Calculated properties

We ran rev-vdW-DF2//r²SCAN+rVV10 on HCOOH on bare tetragonal rutile TiO2(110) (coverage 0.87 per nm², reacted: split into CHO2 (on Ti) and H (on O), 1 O-H bond opened) (remark: depends on the slab's thickness; other products may be lower) and found that its reactive adsorption energy E_ads vs. gas-phase adsorbate (more negative = stronger binding) is -1.89 eV.
We ran r²SCAN+rVV10 on Ge(100)-(2×1) with one OH and one H on each dimer (OH all on the same side of the row) and adsorbed CF2 (coverage 0.78 per nm², reacted: CHOF2 (with OH from the surface, on Ge)) (remark: not checked against measurements; other products may be lower) and found that its reactive adsorption energy E_ads vs. gas-phase adsorbate (more negative = stronger binding) is -2.67 eV.
We ran r²SCAN+rVV10 on AsH3 on Mo(110) precovered with 0.5 ML O in threefold hollow sites, (2×1) cell (coverage 0.89 per nm², reacted: split into AsH (on Mo) and 2 × H (on Mo), 2 As-H bonds opened) (remark: not checked against measurements; other products may be lower) and found that its reactive adsorption energy E_ads vs. gas-phase adsorbate (more negative = stronger binding) is -2.09 eV.
We ran r²SCAN+rVV10 on BuSH adsorbed on bare NiSi(010), in the setting Pnma, whose b is the shortest axis (coverage 0.89 per nm², reacted: split into C4H9S (on Si) and H (on Si), 1 S-H bond opened) (remark: not checked against measurements; the thin slab distorts; the surface is metastable, as it has a lower form; other products may be lower) and found that its reactive adsorption energy E_ads vs. gas-phase adsorbate (more negative = stronger binding) is -2.46 eV.
When hexafluorobutadiene adsorbed on bare NiAl(110) (coverage 1.08 per nm², reacted: split into 2 × F (on Al) and C4F4 (on Al and Ni), 2 C-F bonds opened) is calculated with r²SCAN+rVV10 (remark: this method missed its lab check; other products may be lower), the reactive adsorption energy E_ads vs. gas-phase adsorbate (more negative = stronger binding) is -4.15 eV.
When CF on an initially clean (100) surface of TiN (coverage 0.86 per nm², reacted: split into C (on N and Ti) and F (on Ti), 1 C-F bond opened) is calculated with rev-vdW-DF2 (remark: the same calculation in r2SCAN+rVV10 missed its lab check; other products may be lower), the reactive adsorption energy E_ads vs. gas-phase adsorbate (more negative = stronger binding) is -4.83 eV.
When amorphous Si3N4 with 4.3 NH2 and 4.3 NH per nm², with adsorbed C2H4 (coverage 0.86 per nm², reacted: 1 of its C on 1 Si, 1 of its C on 1 N, inserted into a surface bond, and in the surface 1 Si-N bond opened) is calculated with rev-vdW-DF2//r²SCAN+rVV10 (remark: not checked against measurements; one small patch, and a learned potential made the glass; the surface is metastable, as it has a lower form; other products may be lower), the reactive adsorption energy E_ads vs. gas-phase adsorbate (more negative = stronger binding) is -0.45 eV.
When adsorbed HBr on fluorinated monoclinic-phase HfO2(001) with a bridging F density of 7.6 nm⁻² (coverage 0.95 per nm², reacted: split into Br (on Hf) and H (on O), 1 Br-H bond opened) is calculated with HSE06-D3//r²SCAN+rVV10 (remark: not checked against measurements; one of several forms of this termination; the surface is metastable, as it has a lower form; other products may be lower), the reactive adsorption energy E_ads vs. gas-phase adsorbate (more negative = stronger binding) is -1.51 eV.
When NiCp2 adsorbed on Si(100)-(2×1), with one H on each dimer atom (coverage 0.85 per nm², reacted: 2 of its C on 1 Si, inserted into a surface bond, and in the adsorbate 2 Ni-C bonds opened, and in the surface 1 Si-Si bond opened) is calculated with ωB97M-V//r²SCAN+rVV10 (remark: not checked against measurements; other products may be lower), the reactive adsorption energy E_ads vs. gas-phase adsorbate (more negative = stronger binding) is -0.46 eV.
When SiH3(NiPr2) on the bare surface of amorphous InGaZnO4 (coverage 0.86 per nm², reacted: split into SiC6H16N (on Ga and O) and H (on Zn), 1 Si-H bond opened) is calculated with RPBE-D3//r²SCAN+rVV10 (remark: not checked against measurements; one small patch, and a learned potential made the glass; other products may be lower), the reactive adsorption energy E_ads vs. gas-phase adsorbate (more negative = stronger binding) is -2.54 eV.
When ZnEt2 adsorbed on bare GaN(10-10) (coverage 0.55 per nm², reacted: split into ZnC2H5 (on N) and C2H5 (on Ga), 1 Zn-C bond opened) is calculated with RPBE-D3//r²SCAN+rVV10 (remark: not checked against measurements; other products may be lower), the reactive adsorption energy E_ads vs. gas-phase adsorbate (more negative = stronger binding) is -2.55 eV.
When the SiH3/cubic TaN(100) adsorption system (bare surface, distorted) (coverage 0.65 per nm², reacted: split into SiH (on N and Ta) and 2 × H (on Ta), 2 Si-H bonds opened) is calculated with rev-vdW-DF2 (remark: the same calculation in r2SCAN+rVV10 missed its lab check; the thin slab distorts; the surface is metastable, as it has a lower form; other products may be lower), the reactive adsorption energy E_ads vs. gas-phase adsorbate (more negative = stronger binding) is -2.98 eV.
We ran RPBE-D3//r²SCAN+rVV10 on EtSH adsorbed on bare hexagonal La2O3(0001) (coverage 0.83 per nm², reacted: split into C2H5S (on La) and H (on O), 1 S-H bond opened) (remark: not checked against measurements; other products may be lower) and found that its reactive adsorption energy E_ads vs. gas-phase adsorbate (more negative = stronger binding) is -1.02 eV.
We ran ωB97M-V//r²SCAN+rVV10 on Cl2 on H-terminated Si0.5Ge0.5(100)-(2×1), with one H per dimer atom (coverage 0.82 per nm², reacted: split into Cl (on Ge) and Cl (on Si), 1 Cl-Cl bond opened) (remark: not checked against measurements; one random arrangement of the alloy; other products may be lower) and found that its reactive adsorption energy E_ads vs. gas-phase adsorbate (more negative = stronger binding) is -3.50 eV.
We ran ωB97M-V//r²SCAN+rVV10 on trisilylamine adsorbed on hydroxylated wurtzite ZnO(10-10), with 3.0 terminal OH, 3.0 bridging OH and 3.0 H2O per nm² (coverage 0.75 per nm², reacted: split into Si3NOH9 (with OH from the surface, unbound) and H (on Zn), 1 Si-H bond opened) (remark: not checked against measurements; other products may be lower) and found that its reactive adsorption energy E_ads vs. gas-phase adsorbate (more negative = stronger binding) is -1.05 eV.
When Ta(NtBu)(NEt2)3 adsorbed on amorphous Al2O3 with 7.2 OH per nm² (coverage 0.45 per nm², reacted: TaC16H41N4 (with H2 from the surface, on O)) is calculated with ωB97M-V//r²SCAN+rVV10 (remark: not checked against measurements; one small patch, and a learned potential made the glass; the surface is metastable, as it has a lower form; other products may be lower), the reactive adsorption energy E_ads vs. gas-phase adsorbate (more negative = stronger binding) is -2.30 eV.
When BCl3 adsorbed on dried amorphous SiO2, with strained, exposed Si and 1.4 free OH per nm² (coverage 0.69 per nm², reacted: split into BCl2 (on O) and Cl (on Si), 1 B-Cl bond opened) is calculated with RPBE-D3//r²SCAN+rVV10 (remark: the same calculation in r2SCAN+rVV10 missed its lab check; one small patch, and a learned potential made the glass; the surface is metastable, as it has a lower form; other products may be lower), the reactive adsorption energy E_ads vs. gas-phase adsorbate (more negative = stronger binding) is -3.14 eV.
When SiCl4 adsorbed on W(110), with half a layer of O in threefold hollows (2×1) (coverage 0.88 per nm², reacted: split into SiCl3 (on O) and Cl (on W), 1 Si-Cl bond opened) is calculated with rev-vdW-DF2 (remark: not checked against measurements; other products may be lower), the reactive adsorption energy E_ads vs. gas-phase adsorbate (more negative = stronger binding) is -1.40 eV.
We ran RPBE-D3//r²SCAN+rVV10 on acetylacetone (enol) adsorbed on fluorinated bixbyite Y2O3(111), with 3.1 bridging F per nm² (coverage 0.52 per nm², reacted: split into C5H7O2 (on Y) and H (on O), 1 O-H bond opened) (remark: not checked against measurements; other products may be lower) and found that its reactive adsorption energy E_ads vs. gas-phase adsorbate (more negative = stronger binding) is -2.24 eV.
We ran vdW-DF2 on trimethyl gallium adsorbed on the bare (110) facet of RuAl (coverage 1.00 per nm², reacted: split into GaCH3 (on Ru), CH3 (on Ru) and CH3 (on Al and Ru), 2 Ga-C bonds opened) (remark: the same calculation in r2SCAN+rVV10 missed its lab check; other products may be lower) and found that its reactive adsorption energy E_ads vs. gas-phase adsorbate (more negative = stronger binding) is -1.30 eV.
We ran rev-vdW-DF2 on SiH2Cl2 adsorbed at the bare (001) face of β-Mo2N (coverage 0.69 per nm², reacted: split into SiH (on Mo), H (on Mo) and 2 × Cl (on Mo), 1 Si-H and 2 Si-Cl bonds opened) (remark: the same calculation in r2SCAN+rVV10 missed its lab check; the surface is metastable, as it has a lower form; other products may be lower) and found that its reactive adsorption energy E_ads vs. gas-phase adsorbate (more negative = stronger binding) is -4.03 eV.
When Si2Cl6 adsorbed on the Ru(0001)(2×2)-O surface with O in hcp hollows at 1/4 ML (coverage 0.99 per nm², reacted: split into Si2Cl4 (on O and Ru) and 2 × Cl (on Ru), 2 Si-Cl bonds opened) is calculated with rev-vdW-DF2 (remark: not checked against measurements; other products may be lower), the reactive adsorption energy E_ads vs. gas-phase adsorbate (more negative = stronger binding) is -3.59 eV.
We ran vdW-DF2 on CF2/(2×2)-O/Ir(111) with a quarter monolayer of fcc-site O (coverage 0.98 per nm², reacted: split into CF (on Ir and O) and F (on Ir), 1 C-F bond opened) (remark: not checked against measurements; other products may be lower) and found that its reactive adsorption energy E_ads vs. gas-phase adsorbate (more negative = stronger binding) is -2.88 eV.
We ran RPBE-D3//r²SCAN+rVV10 on HF adsorbed at the bare (010) face of β-Ga2O3 (coverage 0.73 per nm², reacted: split into F (on Ga) and H (on O), 1 F-H bond opened) (remark: not checked against measurements; the surface is metastable, as it has a lower form) and found that its reactive adsorption energy E_ads vs. gas-phase adsorbate (more negative = stronger binding) is -2.04 eV.
When SiH2Cl2 adsorbed on bare Cu(100) (coverage 0.99 per nm², reacted: split into SiH2Cl (on Cu) and Cl (on Cu), 1 Si-Cl bond opened) is calculated with vdW-DF2 (remark: the same calculation in r2SCAN+rVV10 missed its lab check; other products may be lower), the reactive adsorption energy E_ads vs. gas-phase adsorbate (more negative = stronger binding) is -0.47 eV.
We ran r²SCAN+rVV10 on GaEt3 adsorbed on bare C54-TiSi2(001) (coverage 0.64 per nm², reacted: split into GaC4H10 (on Si and Ti) and C2H5 (on Si and Ti), 1 Ga-C bond opened) (remark: not checked against measurements; the thin slab distorts; the surface is metastable, as it has a lower form; other products may be lower) and found that its reactive adsorption energy E_ads vs. gas-phase adsorbate (more negative = stronger binding) is -2.68 eV.
When SnCl4 adsorbed on a bare CoSi2(111) slab with a Si-Co-Si surface trilayer (coverage 0.91 per nm², reacted: split into SnCl2 (on Co and Si) and 2 × Cl (on Co and Si), 2 Sn-Cl bonds opened) is calculated with r²SCAN+rVV10 (remark: not checked against measurements; other products may be lower), the reactive adsorption energy E_ads vs. gas-phase adsorbate (more negative = stronger binding) is -3.29 eV.
We ran RPBE-D3//r²SCAN+rVV10 on SiCl4 adsorbed on bare tetragonal SrTiO3(001) with TiO2 termination (coverage 0.83 per nm², reacted: split into SiCl2 (on O and Ti) and 2 × Cl (on Ti), 2 Si-Cl bonds opened) (remark: not checked against measurements; the real surface's reconstruction is left out; other products may be lower) and found that its reactive adsorption energy E_ads vs. gas-phase adsorbate (more negative = stronger binding) is -2.95 eV.
We ran RPBE on B2H6 adsorbed on bare Co(0001) (coverage 1.19 per nm², reacted: split into B2H5 (on Co) and H (on Co), 2 B-H bonds opened) (remark: the same calculation in r2SCAN+rVV10 missed its lab check) and found that its reactive adsorption energy E_ads vs. gas-phase adsorbate (more negative = stronger binding) is -1.32 eV.